Task: estimate the DFT (r2SCAN) result for Zr_i^{0} in ZrBi [P213] (32-site supercell).
Answer: largest shift of a host atom 0.592 Å

Task: estimate the DFT (r2SCAN) result for Pt_i^{0} in Y3PtAl3Ge2 [P-62m] (27-site supercell).
Answer: largest shift of a host atom 0.475 Å

Q: What does DFT (r2SCAN) give for a neutral Ar interstitial in Ca4AuZn [P4/mmm] (24-atom cell)?
A: The largest shift of a host atom is 0.577 Å.

Q: What does DFT (r2SCAN) give for H_i^{0} in Ti10CuSb5 [C2] (32-site supercell)?
A: The largest shift of a host atom is 0.130 Å.

Q: What does DFT (r2SCAN) give for C_i^{0} in HfRhNi2 [P4/mmm] (32-site supercell)?
A: The largest shift of a host atom is 0.084 Å.

Task: estimate the DFT (r2SCAN) result for S_i^{0} in kaliochalcite (KH3Cu2S2O10) (36-site supercell).
Answer: largest shift of a host atom 1.648 Å

Q: What does DFT (r2SCAN) give for Va_O^{0} in SrScPO [Pmc21] (32-site supercell)?
A: The largest shift of a host atom is 0.121 Å.

Q: What does DFT (r2SCAN) give for N_i^{0} in ZrTiV2Si8 [P1] (36-site supercell)?
A: The largest shift of a host atom is 0.297 Å.

Q: What does DFT (r2SCAN) give for a neutral Ga interstitial in InGa7P2As6 [Cmm2] (32-atom cell)?
A: The largest shift of a host atom is 0.197 Å.

Task: estimate the DFT (r2SCAN) result for Hg_i^{0} in BeHgS2 [R3m] (28-site supercell).
Answer: largest shift of a host atom 1.741 Å

Task: estimate the DFT (r2SCAN) result for a neutral Zr vacancy (17-fold site) in Zr5Sb3S [P-31m] (54-atom cell).
Answer: largest shift of a host atom 0.123 Å

Q: What does hybrid DFT (HSE06) give for O_i^{0} in LiCaGaF6 [P312] (27-site supercell)?
A: The largest shift of a host atom is 1.139 Å.

Task: estimate the DFT (r2SCAN) result for a neutral H interstitial in Ca2Pt4GaSn3 [P-4m2] (30-atom cell).
Answer: largest shift of a host atom 0.250 Å

Q: What does DFT (r2SCAN) give for H_i^{0} in HfAg3 [P4/nmm] (32-site supercell)?
A: The largest shift of a host atom is 0.227 Å.

Task: estimate the DFT (r2SCAN) result for Va_Sr^{0} in SrY3Zn4 [P4/mmm] (32-site supercell).
Answer: largest shift of a host atom 0.242 Å

Q: What does DFT (r2SCAN) give for Li_i^{0} in Zr3GeO8 [I-42m] (24-site supercell)?
A: The largest shift of a host atom is 0.129 Å.